Simulation summary

| Formula | Space group | System | Method | Remark | Result | experiment |
|---|---|---|---|---|---|---|
| Au2TiSe3 | Imm2 | - | GGA-PBEsol | - | volume 23.3 Å³/atom | - |
| TiSiO4 | Pnc2 | - | GGA-PBEsol | - | formation energy -2.89 eV/atom | - |
| Mo2GaC MAX phase | - | - | HSE | - | lowest optical phonon at the zone centre (negative if imaginary) 81.42 cm⁻¹ | - |
| In4Au4BiSb3 | P-43m | - | GGA-PBEsol | doubtful | density of states within about 0.4 eV of the Fermi level 0.536 states/eV per atom | - |
| HfNiSi | P4/nmm | - | r²SCAN | - | density of states within about 0.2 eV of the Fermi level 0.479 states/eV per atom | - |
| LaTi2InC | P4/mmm | - | WC | - | magnetic moment 0.12 μB/atom | - |
| RbCs2TeF | P4/mmm | - | GGA-PBEsol | - | elastic constant C13 10.59 GPa; elastic constant C33 34.48 GPa; elastic constant C44 10.96 GPa; Poisson's ratio (Hill average) 0.259; longitudinal speed of sound in a polycrystal 2.719 km/s; transverse speed of sound in a polycrystal 1.551 km/s | - |
| ScHgZnAl | F-43m | constrained to the ScAgZnAl lattice | WC | - | density of states within about 0.2 eV of the Fermi level 0.277 states/eV per atom; mean Fermi velocity 4.581 10⁵ m/s | - |
| Zn2TiO4 | C2/m | - | HSE | - | computed smallest direct gap 4.039 eV | Zn2TiO4 (cubic inverse spinel, Fd-3m): optical gap 3.56 eV (direct Tauc plot, phase assigned within multiphase powder, diffuse reflectance Tauc plot) |
| Ti2Pt2SnSi | P-4m2 | - | GGA-PBEsol | doubtful | static dielectric constant 24.7 | - |
| B5P3AsSb | R3m | - | TASK | - | hole mass (harmonic mean over directions) 0.284 m_e | - |
| In3AlAs4 | Pmm2 | - | GGA-PBEsol | - | volume 26.7 Å³/atom | - |
| Na2H2S | C2/c | - | GGA-PBEsol | doubtful | electron effective mass 0.42 m_e | - |
| In2Ga3AlAs6 | Pmm2 | - | PET-MAD-S 1.6 (machine-learned potential) | - | mean lattice thermal conductivity at 300 K 16.34 W/(m K); mean lattice thermal conductivity at 300 K with a single isotope of each element 16.45 W/(m K) | - |
| WAl5 | R-3c | - | PET-OMAD-S (machine-learned potential) | - | formation energy -0.14 eV/atom | - |
| MoHf2C3 | P3m1 | - | OFR2 | - | volume 14.6 Å³/atom | - |